bare, unpassivated (001) surface of the C54 polymorph of TiSi<sub>2</sub>, surface Ti atom (bonded to 8 Si, and to F of the adsorbate; 0.1 Å above the adsorbate-free surface's top heavy atom) beside reacted CF2 (split into CF (on Si and Ti) and F (on Ti)), adsorbed at a surface density of 0.64 × 10¹⁴ per cm² by r2SCAN+rVV10 (remark: the thin slab distorts; the surface is metastable, as it has a lower form; other products may be lower) => shortest Ti–Si bond length 2.68 Å, longest Ti–Si bond 2.96 Å, titanium–fluorine bond distance to the adsorbate 1.80 Å